First-principles data

BN cluster model B(NH2)(OH)–NHB(NH2)2 undergoing B–N bond cleavage by HF (aq), 1 M etchant, 3 more waters treated explicitly, associative channel / ωB97M-V/C-PCM//B3LYP-D4 (remark: this method missed its lab check; in ωB97M-V/SMD it lies below a neighboring minimum, so is no barrier from that side) / Gibbs energy of the second transition state relative to the separated reactants (H transfer, 25 °C) 13.0 kJ/mol / Gibbs energy of the third transition state relative to the separated reactants (H transfer, 25 °C) 15.8 kJ/mol
reaction of the H2F3⁻ anion with Si(CH3)(OH)2–NHSiH3 (model compound for SiCN) that cleaves the Si–N linkage in water, 1 M etchant, 3 more waters treated explicitly, associative channel / ωB97M-V/C-PCM//B3LYP-D4 (remark: this method missed its lab check; in ωB97M-V/SMD it lies below a neighboring minimum, so is no barrier from that side) / Gibbs energy of the second transition state relative to the separated reactants (Si-N breaks, 25 °C) 10.7 kJ/mol
the aqueous cleavage of the Si-O bond of Si(OH)2-O in the ring Si(OH)2O(SiH2O)3 (a cluster model of SiO2) by HF with H3PO4, 3 further explicit waters, etchant at 1 mol/L, its parts already together, associative path / ωB97M-V/C-PCM//B3LYP-D4 (remark: this method missed its lab check; in ωB97M-V/SMD it lies below a neighboring minimum, so is no barrier from that side) / Gibbs energy of the second transition state relative to the separated reactants (Si-O breaks and H transfer, 25 °C) 54.1 kJ/mol
the aqueous cleavage of the Ti-N bond of Ti(NH2)3-NHTi(NH2)3 (a cluster model of a nitrogen-rich nitride of Ti) by HO2⁻ (keeping its O-O bond), 3 further explicit waters, etchant at 1 mol/L, a path on which the metal first binds the new group / ωB97M-V/SMD//B3LYP-D4 (remark: this method missed its lab check; in ωB97M-V/SMD it lies below a neighboring minimum, so is no barrier from that side; includes the metal's uptake of water; the metal may hold too few waters; forms with a further bridge, which can be much lower, were left out) / Gibbs energy of the second transition state relative to the separated reactants (H transfer, 25 °C) -307.8 kJ/mol
wet chemical oxidation of the Ga-As bond in GaAs (cluster model GaCl2(H2O)-AsH2) by aqueous Br2, 1 M etchant, +3 explicit H2O, multi-step oxidation / PBE0-D3(BJ)/SMD//B3LYP-D4 (remark: this method missed its lab check; in ωB97M-V/SMD it lies below a neighboring minimum, so is no barrier from that side; includes the metal's uptake of water; the metal may hold too few waters) / Gibbs energy of the second transition state relative to the separated reactants (Ga-As breaks, 25 °C) -153.8 kJ/mol
cleavage of the Sn–O bond by aqueous F⁻ in the SnF3-OSn(OH)3 cluster model of SnO2, 3 added explicit waters, c(etchant) = 1 mol/L, via initial addition of the new group to the metal / ωB97M-V/SMD//B3LYP-D4 (remark: this method missed its lab check; no saddle was found, so a constrained structure stands in for it; includes the metal's uptake of water; the metal may hold too few waters; forms with a further bridge, which can be much lower, were left out) / Gibbs energy of the second transition state relative to the separated reactants (Sn-O breaks, 25 °C) -125.4 kJ/mol
wet-etch step in which aqueous HF2⁻ and NH4⁺ together break the Si-Ge bond of the SiGe model SiH3-GeH3, with 3 extra water molecules treated explicitly, 1 mol L⁻¹ preassembled etchant, via an associative pathway / ωB97M-V/C-PCM//B3LYP-D4 (remark: this method missed its lab check; no saddle was found, so a constrained structure stands in for it) / Gibbs energy of the second transition state relative to the separated reactants (Si-Ge breaks, 25 °C) 81.5 kJ/mol
cleavage of the Si–O bond by aqueous F⁻ in the SiF3-OSi(OH)3 cluster model of SiO2, no additional explicit waters, 1 M etchant, associative pathway / DLPNO-CCSD(T)/CBS//B3LYP-D4 plus ωB97M-V/SMD solvation (remark: this method missed its lab check; no saddle was found, so a constrained structure stands in for it; in ωB97M-V/SMD it lies below a neighboring minimum, so is no barrier from that side; with so few waters the separated reactants lie too high, so the etchant seems too reactive) / Gibbs energy of the second transition state relative to the separated reactants (Si-O breaks, 25 °C) 19.2 kJ/mol
wet-chemical oxidation of the Si-H bond in SiH2(OH)-H with aqueous PAA (peracetic acid), 1 M etchant, +3 explicit H2O, multi-step oxidation / PBE0-D3(BJ)/SMD//B3LYP-D4 (remark: this method missed its lab check; in ωB97M-V/SMD it lies below a neighboring minimum, so is no barrier from that side) / Gibbs energy of the second transition state relative to the separated reactants (2 H transfers, 25 °C) 56.2 kJ/mol
Si–Si bond scission in SiH3-SiH3 (Si cluster model) by aqueous NH2O⁻, 1 M etchant, 3 more waters treated explicitly, associative channel / r²SCAN-D4/SMD//B3LYP-D4 (remark: this method missed its lab check; in ωB97M-V/SMD it lies below a neighboring minimum, so is no barrier from that side; the vibrations don't confirm a saddle) / Gibbs energy of the second transition state relative to the separated reactants (Si-O forms and Si-Si breaks, 25 °C) 52.1 kJ/mol
rupture of the Si–Cl bond of the post-halogen-etch silicon model cluster Si(SiH3)3–Cl by HF(aq), 1 M etchant, 3 more waters treated explicitly, associative channel / PBE0-D3(BJ)/SMD//B3LYP-D4 (remark: this method missed its lab check; no saddle was found, so a constrained structure stands in for it) / Gibbs energy of the second transition state relative to the separated reactants (Si-Cl breaks, 25 °C) 19.5 kJ/mol
cleavage of the Si–O bond in Si(OH)3-OH by aqueous HF2⁻, 1 M etchant, 6 more waters treated explicitly, associative channel / r²SCAN-D4/SMD//B3LYP-D4 (remark: this method missed its lab check; in ωB97M-V/SMD it lies below a neighboring minimum, so is no barrier from that side) / Gibbs energy of the second transition state relative to the separated reactants (H transfer, 25 °C) 27.5 kJ/mol
the aqueous cleavage of the Ge-Ge bond of GeH(GeH3)2-GeH3 (a cluster model of germanium) by water (helped by H3PO4), 3 further explicit waters, etchant at 1 mol/L, direct path with no adduct / LC-ωPBE-D3(BJ)/SMD//B3LYP-D4 (remark: this method missed its lab check; in ωB97M-V/SMD it lies below a neighboring minimum, so is no barrier from that side) / Gibbs energy of the second transition state relative to the separated reactants (H transfer, 25 °C) 167.5 kJ/mol
reaction of the OH⁻ anion with InCl2(H2O)–PH2 (model compound for InP) that cleaves the In–P linkage in water, with 3 extra water molecules treated explicitly, 1 mol L⁻¹ etchant, via hydrolysis / LC-ωPBE-D3(BJ)/SMD//B3LYP-D4 (remark: this method missed its lab check; in ωB97M-V/SMD it lies below a neighboring minimum, so is no barrier from that side; includes the metal's uptake of water; the metal may hold too few waters) / Gibbs energy of the second transition state relative to the separated reactants (In-P breaks, 25 °C) -9.0 kJ/mol
aqueous cleavage of the Si-O bond of Si(OH)3-OAs(OH)2 (a cluster model of arsenic-doped oxide) by HF with HCl, with 3 extra water molecules treated explicitly, 1 mol L⁻¹ preassembled etchant, via an associative pathway / LC-ωPBE-D3(BJ)/SMD//B3LYP-D4 (remark: this method missed its lab check; in ωB97M-V/SMD it lies below a neighboring minimum, so is no barrier from that side) / Gibbs energy of the second transition state relative to the separated reactants (H transfer, 25 °C) 31.1 kJ/mol / Gibbs energy of the third transition state relative to the separated reactants (H transfer, 25 °C) 33.3 kJ/mol
aqueous-phase H3PO4 attack cleaving the Ti–N linkage of the Ti(OH)3-NHTi(OH)3 cluster representing an oxidized titanium nitride surface, 3 added explicit waters, c(etchant) = 1 mol/L, via initial addition of the new group to the metal / ωB97M-V/C-PCM//B3LYP-D4 (remark: this method missed its lab check; no saddle was found, so a constrained structure stands in for it; includes the metal's uptake of water; the metal may hold too few waters; forms with a further bridge, which can be much lower, were left out) / Gibbs energy of the second transition state relative to the separated reactants (Ti-N breaks and H transfer, 25 °C) -46.5 kJ/mol
the aqueous cleavage of the Ge-Ge bond of Ge(SiH3)2(OH)-GeH3 (a cluster model of SiGe) by OH⁻, 3 further explicit waters, etchant at 1 mol/L, associative path / PBE0-D3(BJ)/SMD//B3LYP-D4 (remark: this method missed its lab check) / Gibbs energy of the second transition state relative to the separated reactants (Ge-Ge breaks, 25 °C) 72.8 kJ/mol
OH⁻ attack, with N(CH3)4⁺, on the Si-Si bond of SiH2-Si in water, at an edge site of a ten-atom Si cluster capped with H that models a Si(100) surface, with 3 extra water molecules treated explicitly, 1 mol L⁻¹ preassembled etchant, via an associative pathway / r²SCAN-D4/SMD//B3LYP-D4 (remark: this method missed its lab check; no saddle was found, so a constrained structure stands in for it) / Gibbs energy of the second transition state relative to the separated reactants (Si-Si breaks, 25 °C) 45.1 kJ/mol
the aqueous cleavage of the Si-O bond of SiF2-O in the ring SiF2O(SiH2O) (a cluster model of strained SiO2) by water (helped by H3PO4), 3 further explicit waters, etchant at 1 mol/L, associative path / LC-ωPBE-D3(BJ)/SMD//B3LYP-D4 (remark: this method missed its lab check; in ωB97M-V/SMD it lies below a neighboring minimum, so is no barrier from that side) / Gibbs energy of the second transition state relative to the separated reactants (Si-O breaks and 2 H transfers, 25 °C) -36.0 kJ/mol
breaking of the Si-Si bond in SiH(NH2)2-SiH3 by HF in water (silicon-rich nitride modelled as a cluster), 1 M etchant, 3 more waters treated explicitly, associative channel / LC-ωPBE-D3(BJ)/SMD//B3LYP-D4 (remark: this method missed its lab check; in ωB97M-V/SMD it lies below a neighboring minimum, so is no barrier from that side) / Gibbs energy of the second transition state relative to the separated reactants (2 H transfers, 25 °C) 3.8 kJ/mol
Si-O bond breaking by H3PO4(aq) in SiO2 modeled as a Si(OH)3-OSiH3 cluster, 1 M etchant, 6 more waters treated explicitly, associative channel / r²SCAN-D4/SMD//B3LYP-D4 (remark: this method missed its lab check; in ωB97M-V/SMD it lies below a neighboring minimum, so is no barrier from that side) / Gibbs energy of the second transition state relative to the separated reactants (H transfer, 25 °C) 52.2 kJ/mol
Si nitride Si-N bond cleavage by OH⁻ (Si(NH2)3-NH2 cluster, aqueous phase), microsolvated with 1 extra H2O, 1 mol·L⁻¹ etchant, associative (via adduct) / r²SCAN-D4/SMD//B3LYP-D4 (remark: this method missed its lab check; in ωB97M-V/SMD it lies below a neighboring minimum, so is no barrier from that side; with so few waters the separated reactants lie too high, so the etchant seems too reactive) / Gibbs energy of the second transition state relative to the separated reactants (H transfer, 25 °C) 24.3 kJ/mol
rupture of the Si–Br bond of the post-halogen-etch silicon model cluster Si(SiH3)3–Br by HF(aq), 1 M etchant, 3 more waters treated explicitly, associative channel / r²SCAN-D4/SMD//B3LYP-D4 (remark: this method missed its lab check; no saddle was found, so a constrained structure stands in for it) / Gibbs energy of the second transition state relative to the separated reactants (Si-Br breaks, 25 °C) 4.8 kJ/mol
aqueous cleavage of the Ge-Ge bond of GeH3-GeH3 (a cluster model of germanium) by OH⁻ with N(CH3)4⁺, microsolvated by 3 additional H2O, c(preassociated etchant) = 1 mol/L, direct path without an adduct / ωB97M-V/C-PCM//B3LYP-D4 (remark: this method missed its lab check; a structure keeps a stray imaginary mode) / Gibbs energy of the second transition state relative to the separated reactants (H transfer, 25 °C) 89.5 kJ/mol
aqueous oxidation of the Si-Si bond of Si(OH)3-SiH2PH2 (a cluster model of phosphorus-doped silicon) by H2O2, 1 M etchant, +3 explicit H2O, multi-step oxidation / LC-ωPBE-D3(BJ)/SMD//B3LYP-D4 (remark: this method missed its lab check; in ωB97M-V/SMD it lies below a neighboring minimum, so is no barrier from that side) / Gibbs energy of the second transition state relative to the separated reactants (H transfer, 25 °C) 65.6 kJ/mol
hydrolysis of the Si–F bond of Si(OH)3-F in water, associative mechanism, in pure water, 2 extra water molecules treated explicitly / ωB97M-V/C-PCM//B3LYP-D4 (remark: this method missed its lab check; in ωB97M-V/SMD it lies below a neighboring minimum, so is no barrier from that side) / Gibbs energy of the second transition state relative to the separated reactants (2 H transfers, 25 °C) 71.2 kJ/mol